compound, space group, method, enthalpy of formation [eV/atom], observed
tin(IV) oxide, "Pnma, orthorhombic", SevenNet-0 (machine-learned potential), -1.6, "SnO2 (P42/mnm): formation enthalpy -577.6 kJ/mol, or -1.995 eV/atom (298 K)"